1. Sr7Mn4O15 (P21/c): r2SCAN meta-GGA lowest magnon velocity 3.7 km s⁻¹